Computed values

orthorhombic SrAuSn3 in Cmmm, No. 65
functional: r2SCAN
D(EF): 0.30 per eV per atom

MoICl3 in Cc
functional: r²SCAN+U+rVV10
I quadrupolar coupling magnitude: 278 MHz
highest nuclear quadrupole resonance frequency of iodine: 74.6 MHz

orthorhombic NaCeP2O7 in Pnma, No. 62
functional: r²SCAN+U
convex hull distance ΔE_hull: 1 meV/atom
mass density: 3.87 g/cm^3

CsCl-type NdHg
functional: r2SCAN
mean Bader effective charge QB of Nd: 1.32 e
mean Bader effective charge QB of Hg: -1.32 e

YScIr in Pnma
functional: r2SCAN
unscreened intraband plasma energy: 2.14 eV
minimum Drude plasma frequency over polarization directions: 1.91 eV
lowest plasmon energy: 12.84 eV
solar absorptance of an opaque sample: 49 %
T_vis of a 10 nm film: 30 %
width of the energy range where the principal components of Re ε differ in sign: 0.00 eV

Na3I2Cl in Immm
functional: HSE06
theoretical minimum direct band gap: 4.67 eV
theoretical band gap including spin-orbit coupling: 4.45 eV
theoretical smallest same-k valence-to-conduction gap with SOC: 4.45 eV

Sr2AgZn4Ga3 in P-4m2
functional: r2SCAN
width of the energy range where the principal components of Re ε differ in sign: 0.00 eV
mean imaginary part of the interband dielectric function from 800 to 2500 nm: 35

tetragonal Cu2GaBS4 in I-4, No. 82
functional: r2SCAN
electron DOS mass mde: 0.91 m_0
effective density of states at the conduction band edge at 300 K: 2.2e+19 cm^-3
CB1–CB2 separation: 0.01 eV
effective hole mass: 1.3 m_0
m*_DOS,h: 2.0 m_0
valence band effective density of states Nv at 300 K: 7.3e+19 cm^-3